First-principles data

alpha-Co2Si by optB88-vdW//rev-vdW-DF2 (remark: not checked against measurements; a lower electronic state may exist) -> formation free energy at 200 °C including harmonic vibrational contributions -0.364 eV per atom, formation free energy at 300 °C including harmonic vibrational contributions -0.363 eV per atom, formation free energy at 400 °C including harmonic vibrational contributions -0.361 eV per atom
Ti5P3 (Pnma) by r2SCAN+rVV10//rev-vdW-DF2 (remark: not checked against measurements) -> free energy of formation from the elements (solid Ti + black phosphorus) at 200 °C, harmonic approximation -1.229 eV per atom, free energy of formation from the elements (solid Ti + black phosphorus) at 300 °C, harmonic approximation -1.224 eV per atom, free energy of formation from the elements (solid Ti + black phosphorus) at 400 °C, harmonic approximation -1.219 eV per atom